Within r²SCAN, a Ga atom (bonded to 4 O; 3.27 Å from the defect) at an O vacancy (charge 0; the missing O was bonded to 3 Ga; nearest metals Ga at 1.6 Å, Ga at 2.5 Å, Zn at 2.6 Å, Ga at 2.6 Å and Ga at 3.3 Å) in amorphous 1:3:2 indium-gallium-zinc oxide (remark: such values missed their lab check; a learned potential made the glass) is found to have a quadrupole interaction constant C_Q of the ⁷¹Ga nucleus of -22.7 MHz and an EFG asymmetry parameter η of 0.48.

A Ga atom (bonded to 4 O; 3.78 Å from the defect) at an O vacancy with one H 3.1 Å away (charge -1; as H on metal; the missing O was bonded to 1 In, 2 Ga and 1 Zn; the metals nearest to the vacant site are Zn at 1.6 Å, In at 2.0 Å, Ga at 2.3 Å, In at 3.2 Å and Ga at 3.4 Å) in low-density non-crystalline InGaZnO4 (mass density 5.24 g/cm³) was studied in r²SCAN (remark: such values missed their lab check; a learned potential made the glass; it may ionize in a larger cell; metals trap two of the electrons, and in HSE06 such forms are almost never as stable as charge +1), where its quadrupole interaction constant C_Q of the ⁷¹Ga nucleus equals 13.8 MHz and its EFG asymmetry parameter η equals 0.59.

Within r²SCAN, a Ga atom (bonded to 5 O; to 4 O without the defect; 2.43 Å from the defect) at interstitial H (charge -1; as a hydroxyl; nearest metals Ga at 2.4 Å, Ga at 2.4 Å, Ga at 2.7 Å, Zn at 2.8 Å and Ga at 3.1 Å) in amorphous Ga-Zn oxide (Ga:Zn = 2:1) (remark: such values missed their lab check; a learned potential made the glass; metals trap two of the electrons; includes a lasting rearrangement of the glass) is found to have a quadrupole interaction constant C_Q of the ⁷¹Ga nucleus of -11.4 MHz and an EFG asymmetry parameter η of 0.73.

Within LAK on r2SCAN geometries, a Ga atom (bonded to 4 O; 2.86 Å from the defect) at interstitial H (charge +1; as a hydroxyl; nearest metals Ga at 2.4 Å, Zn at 2.5 Å, Zn at 2.5 Å, Ga at 2.6 Å and Ga at 2.8 Å) in amorphous Ga-Zn oxide (Ga:Zn = 5:1) (remark: such values missed their lab check; a learned potential made the glass) is found to have a quadrupole interaction constant C_Q of the ⁷¹Ga nucleus of 12.0 MHz.

A Ga atom (bonded to 4 O; 3.64 Å from the defect) at an O vacancy holding one H (charge +1; as H on metal; the missing O was bonded to 1 In and 2 Ga; nearest metals Ga at 1.6 Å, Ga at 2.0 Å, In at 2.5 Å, Ga at 3.3 Å and Ga at 3.6 Å) in a-InGaO (In:Ga = 1:5) was studied in HSE06 on r2SCAN geometries (remark: such values missed their lab check; a learned potential made the glass; the sign means little, as η is near 1), where its quadrupole interaction constant C_Q of the ⁷¹Ga nucleus equals -11.6 MHz.

Within LAK on r2SCAN geometries, a Ga atom (bonded to 4 O; 3.23 Å from the defect) at an O vacancy with one H 3.0 Å away (charge -1; as H on metal; the missing O was bonded to 3 Ga; the metals nearest to the vacant site are Ga at 1.5 Å, Ga at 1.8 Å, Ga at 2.3 Å, Ga at 3.2 Å and Ga at 3.5 Å) in Ga2O3 with an amorphous structure (remark: such values missed their lab check; a learned potential made the glass; metals trap two of the electrons) is found to have a quadrupole interaction constant C_Q of the ⁷¹Ga nucleus of -18.5 MHz.

Within HSE06 on r2SCAN geometries, a Ga atom (bonded to 5 O; 2.61 Å from the defect) at an O vacancy holding two H (charge +2; as one H on metal and a hydroxyl; the missing O was bonded to 2 In, 1 Ga and 1 Zn; nearest metals Zn at 1.8 Å, Ga at 1.9 Å, In at 2.8 Å, In at 2.8 Å and In at 3.2 Å) in amorphous 3:2:1 indium-gallium-zinc oxide (remark: such values missed their lab check; a learned potential made the glass) is found to have a quadrupole interaction constant C_Q of the ⁷¹Ga nucleus of 27.1 MHz.

A Ga atom (bonded to 5 O; 3.98 Å from the defect) at an O vacancy (charge 0; the missing O was bonded to 1 Ga and 3 Zn; nearest metals Zn at 1.5 Å, Zn at 1.6 Å, Zn at 1.9 Å, Ga at 1.9 Å and Zn at 3.7 Å) in a-GaZnO (Ga:Zn = 1:1) was studied in LAK on r2SCAN geometries (remark: such values missed their lab check; a learned potential made the glass), where its quadrupole interaction constant C_Q of the ⁷¹Ga nucleus equals 18.5 MHz.

Within LAK on r2SCAN geometries, a Ga atom (bonded to 5 O at 1.86 to 2.16 Å) in a-InGaO (In:Ga = 1:2) (defect-free, quenched sample 3) (remark: such values missed their lab check; a learned potential made the glass) is found to have a quadrupole interaction constant C_Q of the ⁷¹Ga nucleus of 12.9 MHz.

Within r2SCAN with semicore states, a Ga atom (bonded to 5 O at 1.84 to 2.34 Å) in amorphous In-Ga-Zn oxide (In:Ga:Zn = 2:3:1) (defect-free, quenched sample 3) (remark: such values missed their lab check; a learned potential made the glass) is found to have a quadrupole interaction constant C_Q of the ⁷¹Ga nucleus of -6.9 MHz.

A Ga atom (bonded to 5 O; 3.34 Å from the defect) at an O vacancy (charge 0; the missing O was bonded to 1 In and 2 Ga; nearest metals Ga at 1.8 Å, In at 1.8 Å, Ga at 2.6 Å, Ga at 3.3 Å and Ga at 3.3 Å) in amorphous 1:4:1 indium-gallium-zinc oxide was studied in r²SCAN (remark: such values missed their lab check; a learned potential made the glass), where its quadrupole interaction constant C_Q of the ⁷¹Ga nucleus equals 4.0 MHz and its EFG asymmetry parameter η equals 0.70.

A Ga atom (bonded to 4 O; to 5 O without the defect; 3.09 Å from the defect) at interstitial H (charge -1; as a hydroxyl; nearest metals In at 2.5 Å, In at 2.6 Å, In at 2.7 Å, In at 2.7 Å and In at 3.0 Å) in amorphous 10:1:1 indium-gallium-zinc oxide was studied in LAK on r2SCAN geometries (remark: such values missed their lab check; a learned potential made the glass; it may ionize in a larger cell; metals trap two of the electrons, and in HSE06 such forms are almost never as stable as charge +1; includes a lasting rearrangement of the glass), where its quadrupole interaction constant C_Q of the ⁷¹Ga nucleus equals 13.6 MHz.

A Ga atom (bonded to 4 O; 3.89 Å from the defect) (the lower in coupling of 2 such) at an O vacancy holding one H (charge +1; as H on metal; the missing O was bonded to 1 In and 2 Zn; nearest metals Zn at 1.9 Å, Zn at 1.9 Å, In at 2.8 Å, Ga at 3.2 Å and Ga at 3.4 Å) in amorphous 1:1:2 indium-gallium-zinc oxide was studied in LAK on r2SCAN geometries (remark: such values missed their lab check; a learned potential made the glass; the sign means little, as η is near 1), where its quadrupole interaction constant C_Q of the ⁷¹Ga nucleus equals -18.2 MHz.

Within HSE06 on r2SCAN geometries, a Ga atom (bonded to 4 O; 3.19 Å from the defect) at interstitial H (charge +1; as a hydroxyl; nearest metals Zn at 2.4 Å, Zn at 2.4 Å, Zn at 2.4 Å, Ga at 2.6 Å and Zn at 2.8 Å) in a-GaZnO (Ga:Zn = 1:2) (remark: such values missed their lab check; a learned potential made the glass; includes a lasting rearrangement of the glass) is found to have a quadrupole interaction constant C_Q of the ⁷¹Ga nucleus of -19.8 MHz.

A Ga atom (bonded to 5 O; 3.82 Å from the defect) at an O vacancy holding one H (charge -1; as H on metal; the missing O was bonded to 1 In and 2 Ga; nearest metals Ga at 1.9 Å, In at 2.0 Å, Ga at 2.5 Å, Zn at 2.7 Å and In at 3.1 Å) in amorphous 1:2:1 indium-gallium-zinc oxide was studied in LAK on r2SCAN geometries (remark: such values missed their lab check; a learned potential made the glass; metals trap two of the electrons, and in HSE06 such forms are almost never as stable as charge +1; includes a lasting rearrangement of the glass), where its quadrupole interaction constant C_Q of the ⁷¹Ga nucleus equals 19.5 MHz.

A Ga atom (bonded to 4 O; 3.37 Å from the defect) at an O vacancy holding one H (charge -1; as H on metal; the missing O was bonded to 3 In and 1 Zn; nearest metals Zn at 1.7 Å, In at 1.9 Å, In at 2.0 Å, In at 2.4 Å and Ga at 3.7 Å) in amorphous 2:1:1 indium-gallium-zinc oxide was studied in HSE06 on r2SCAN geometries (remark: such values missed their lab check; a learned potential made the glass; it may ionize in a larger cell; metals trap two of the electrons, and in HSE06 such forms are almost never as stable as charge +1), where its quadrupole interaction constant C_Q of the ⁷¹Ga nucleus equals 20.8 MHz.